Crystal, Space group, System, Method, Result, experiment
wurtzite aluminum arsenide, -, spin-restricted, r²SCAN+rVV10, mass density 3.72 g/cc; E_coh 4.00 eV atom⁻¹, "AlAs (F-43m): cohesive energy = 3.78 eV per atom (bulk 3D crystal); AlAs (zincblende, F-43m): density = 3.7 g/cm³ (298 K)"
GdIrO3, "R-3, no. 148", -, r²SCAN, maximum on-site magnetic moment 6.81 μB; magnetisation μ0M 0.00 T; FM stabilisation energy against the most favourable competing order -2 meV per magnetic atom, -
NbCr4Al8, "I4/mmm, no. 139", -, r²SCAN, mass density 4.39 g/cc; energy relative to the most stable decomposition products 154 meV/atom; E_coh 3.93 eV atom⁻¹; Fermi-level density of states 0.38 per eV per atom, -
NaYV2O6, "Pmc21, no. 26", -, r²SCAN, average volume per atom 10.5 Å^3/atom, -